First-principles data

Calculations on oxygen vacancy near the interface of (0001)-oriented GaN with Al₂O₃ (amorphous Al₂O₃ on GaN(0001) (Ga face), interface no. 1, 3.1 Å from the interface into the Al₂O₃, site with 3 Al nearest neighbours) with TASK (remark: one site in one model; a metastable level in HSE06; not converged with the cell's size; a lower structure may be missing; the same calculation in HSE06 missed its lab check) yield an energy of the +2/+1 transition level relative to the valence-band edge of GaN of 2.83 eV. Calculations on oxygen vacancy near the interface of (11̄00)-oriented GaN with SiO₂ (1.4 Å deep in the a-SiO₂ layer measured from interface 2, bonded to 2 Si) with TASK (remark: one site in one model; the same calculation in HSE06 missed its lab check) yield an energy of the +2/0 transition level relative to the valence-band edge of GaN of 1.17 eV. Calculations on H interstitial near Si₃N₄ on both polar faces of GaN (0.0 Å into the amorphous Si3N4 from interface 2, the N face, (000-1), of GaN against Si3N4, bonded to 1 N at charge +1, bonded to 1 N at charge -1) with TASK (remark: one site in one model; a metastable level in HSE06; the H stays a proton, with its electrons on the stack's own atoms; the same calculation in HSE06 missed its lab check) yield an energy of the 0/-1 transition level relative to the valence-band edge of GaN of 0.41 eV. With HSE06, we obtain for an N vacancy near the interface of pseudomorphic Al0.25Ga0.75N on GaN(0001) (1.0 Å into the Al0.25Ga0.75N from interface 1, the Ga face, (0001), of GaN against Al0.25Ga0.75N, at a site bonded to 4 Ga) (remark: one site in one model; this method missed its lab check) an energy of the +3/+1 transition level relative to the valence-band edge of GaN of 0.47 eV, a depth of the (+3/+1) level below the GaN conduction band minimum of 2.74 eV, an energy of the +3/+1 transition level relative to the valence-band edge of Al₀.₂₅Ga₀.₇₅N of 0.68 eV, a depth of the (+3/+1) level below the Al₀.₂₅Ga₀.₇₅N conduction band minimum of 3.04 eV, an energy of the +1/0 transition level relative to the valence-band edge of GaN of 3.14 eV and a depth of the (+1/0) level below the GaN conduction band minimum of 0.07 eV.